Simulation summary

Compound	Symmetry	Case	Method	Remark	Result
alpha-quartz silica	-	Be_Si center, charge -1, spin 1/2, about C1 symmetry, nucleus: O with 2 Si at 1.61 to 1.63 Å, 4.8 Å from the atom with the most spin	r2SCAN on HSE06 geometries	in a test radical the isotropic part was over 25% off the all-electron value	isotropic ¹⁷O hyperfine constant A_iso -9.99 MHz; ¹⁷O axial hyperfine parameter b with A∥ = a + 2b -5.00 MHz
HfCo3B2	P6/mmm	r2SCAN structure	LAK + Boltzmann transport with a constant mean free path	not checked against measurements; the lattice has imaginary phonons at 295 K in one or more functionals	three-axis-averaged transverse orbital Δρ/ρ(0) at Bℓ = 100 T nm (ℓ the mean free path) 2.1 %; three-axis-averaged transverse orbital Δρ/ρ(0) at Bℓ = 1000 T nm (ℓ the mean free path) 42 %; longitudinal orbital magnetoresistance Δρ/ρ at Bℓ = 100 T nm, averaged over three axes 1.2 %; longitudinal orbital magnetoresistance Δρ/ρ at Bℓ = 1000 T nm, averaged over three axes 20 %
vertical stack of monolayer WS₂ (top) and polar monolayer CuBiP₂S₆ (bottom)	-	1×1 polar layer strained to the 2×2 WS₂ lattice, with its polarization and copper side toward the overlayer	HSE06 on r2SCAN+rVV10 geometries	not checked against measurements	valence band maximum relative to the vacuum above (at Γ in the supercell's folded zone) -6.066 eV; wavefunction weight on layer 1 from the bottom at the valence band edge E_v 9 %; wavefunction weight on layer 2 from the bottom at the valence band edge E_v 91 %; conduction band minimum relative to the vacuum above (at K in the supercell's folded zone) -3.798 eV; share of the CBM partial charge density in layer 1 from the bottom 0.00 %; share of the CBM partial charge density in layer 2 from the bottom 100 %
As + Cs system (two neutral atoms in free space)	-	zero of energy at infinitely separated atoms, lowest electronic state obtained	scalar-relativistic PBE0	not checked against measurements	pair potential V(r) at r = 1.3 Å 68.29 eV; pair potential V(r) at r = 1.4 Å 46.70 eV; pair potential V(r) at r = 1.5 Å 31.72 eV; pair potential V(r) at r = 1.6 Å 21.38 eV; pair potential V(r) at r = 1.8 Å 9.430 eV; pair potential V(r) at r = 2 Å 3.929 eV